r2SCAN on PBEsol geometries run on copper [Fm-3m], tungsten atoms randomly occupying copper lattice sites, defect-to-lattice-site ratio 12.0:100 finished: density of states at the Fermi level = 0.43 states/(eV atom)
r2SCAN on PBEsol geometries run on Ti3Al [P63/mmc], randomly placed Al vacancies, 6.2 per 100 lattice sites, or 25% of the Al sites (remark: the lattice partly rebuilt itself on relaxing; a cell changed shape, which a film might not allow; not fully relaxed) finished: density of states at the Fermi level = 1.0 states/(eV atom)